Calculated properties

[DFT (PBE)] Fe3Co2Mn (P-3m1), constrained to the Fe3Co2Pt lattice: density of states within about 0.2 eV of the Fermi energy = 0.733 states/eV per atom, spin polarisation in the vicinity of the Fermi level = 1.67 %, largest atomic spin magnetic moment = 2.731 μB
[BLYP] hcp magnesium (remark: doubtful): density of states within about 0.2 eV of the Fermi energy = 0.388 states/eV per atom
[DFT-LDA] B2 PtAl (Pm-3m): density of states within about 0.2 eV of the Fermi energy = 0.331 states/eV per atom, average v_F = 9.432 10⁵ m/s
[r²SCAN+rVV10] tungsten disulfide (WS2) (R-3m): density of states within about 0.2 eV of the Fermi energy = 0.332 states/eV per atom, average v_F = 4.766 10⁵ m/s
[DFT (PBEsol)] rutile-type tantalum dioxide: density of states within about 0.2 eV of the Fermi energy = 0.414 states/eV per atom
[DFT (PBE)] HfTiN2 (P4/mmm), sheared by +1.2% between the [100] and [001] axes: density of states within about 0.2 eV of the Fermi energy = 0.418 states/eV per atom, average v_F = 7.247 10⁵ m/s, strain-induced change in total energy = 0.654 meV atom⁻¹, shear stress τ = 1.621 GPa
[WC] Eu2ZnAl3 (R-3m) (remark: doubtful): density of states within about 0.2 eV of the Fermi energy = 0.581 states/eV per atom, spin polarisation in the vicinity of the Fermi level = 26.99 %
[DFT-LDA] BaSrMgReO6 (F-43m): density of states within about 0.2 eV of the Fermi energy = 0.502 states/eV per atom, largest atomic spin magnetic moment = 0.000 μB
[AM05] NiCu3 (Cmmm): density of states within about 0.2 eV of the Fermi energy = 0.505 states/eV per atom, average v_F = 5.477 10⁵ m/s
[r2SCAN meta-GGA] Hf4ZrN5 (I4/m), +1.6% biaxial strain in the (001) plane: density of states within about 0.2 eV of the Fermi energy = 0.309 states/eV per atom, half-trace of the in-plane stress tensor (compression negative) = 9.828 GPa
[DFT-LDA] CdI2-type cobalt dioxide: density of states within about 0.2 eV of the Fermi energy = 0.915 states/eV per atom, average v_F = 1.603 10⁵ m/s, spin polarisation in the vicinity of the Fermi level = -37.40 %, largest atomic spin magnetic moment = 0.475 μB
[DFT (PBEsol)] Ti3S5Se, 2D form (remark: doubtful): density of states within about 0.2 eV of the Fermi energy = 0.203 states/eV per atom
[DFT (PBEsol)] barium disilicide (BaSi2) (P6/mmm), +1% [1-100] uniaxial strain, lateral dimensions fixed: density of states within about 0.2 eV of the Fermi energy = 0.582 states/eV per atom, strain-induced change in total energy = 0.702 meV atom⁻¹, stress along the uniaxial loading direction (positive for tension) = 0.602 GPa
[TPSS] indium nitride (InN) (P-6m2): density of states within about 0.2 eV of the Fermi energy = 0.152 states/eV per atom, average v_F = 3.949 10⁵ m/s, ΔE relative to the WZ phase = 472.7 meV atom⁻¹
[DFT (PBEsol)] CaHfAu2Sn4 (P4/mmm): density of states within about 0.2 eV of the Fermi energy = 0.484 states/eV per atom
[r2SCAN meta-GGA] alpha-tungsten: density of states within about 0.2 eV of the Fermi energy = 0.396 states/eV per atom, average v_F = 8.708 10⁵ m/s, arithmetic mean of the Voigt and Reuss shear moduli = 159.7 GPa, aggregate Young's modulus Y (VRH) = 412.6 GPa, elastic modulus C11 = 572.3 GPa, elastic modulus C12 = 210.0 GPa; vs experiment: shear modulus = 150 GPa (soft), Young's modulus = 390 GPa, C11 = 501 GPa (bcc, single crystal, 298 K), C12 = 198 GPa (bcc, single crystal, 298 K)